Calculated properties

| formula | system | method | remark | result |
|---|---|---|---|---|
| Si(100)-p(2×2) + 1.7 HBr/nm², adsorbed on the bare buckled-dimer surface | simulation cell with a 1.18 nm² cross-section parallel to the surface | r²SCAN+rVV10 | from a provisional projection | mean ICOHP of the intact Si–Si back bonds before modification, for surface Si bonded to 1 Br of the added atoms -5.42 eV; avg. ICOHP (Si–Si back bonds, intact), after modification, surface Si bound to 1 added Br -5.30 eV |
| β-Si3N4 (10-10) facet taken from the bare state to a loading of 0.8 adsorbed HF per nm² | simulation cell with a 1.32 nm² cross-section parallel to the surface | r²SCAN+rVV10 | a rebuilt layer, which a real surface needn't reach; from a provisional projection | ICOHP_avg,before of retained N–Si back bonds for surface N that ends up bonded to 1 added H -10.63 eV; average N-Si back-bond ICOHP after surface modification (unbroken bonds, surface N with 1 added H) -8.66 eV |